First-principles data

crystal	symmetry	case	method	result
La₂SbO₂	I4/mmm	(100) face	r2SCAN+rVV10	work function Φ 2.35 eV
baddeleyite-type ScOF	-	-	r²SCAN	electronic part of the relative permittivity at the r²SCAN level 3.51
Rb₃BrCl₂	P4/mmm	-	DD-r2SCANH with spin-orbit coupling	calculated E_g 7.49 eV
Sr₃Sn₄Se₇	C2	-	r²SCAN	E_form -1.24 eV/atom
Ta₂SiAs₂	I-4m2	-	r²SCAN	magnetic moment per atom 0.00 μB per atom
GaAlS3	P-3m1	-	r2SCAN+D4	calculated difference between the minimum direct gap and the fundamental band gap of the freestanding monolayer 0.05 eV; monolayer ionization potential 6.55 eV; vacuum level difference across the freestanding monolayer 2.14 eV; calculated band gap increase from bulk to freestanding monolayer 0.25 eV; net sheet magnetisation of a free-standing layer 0 μB per nm²
GdGaAl	P-6m2	-	r²SCAN	E_form -0.63 eV/atom
Si: the Si(001) surface with 3 Si added, structure 57a1d9	-	-	PBEsol	energy relative to the starting structure 1.14 eV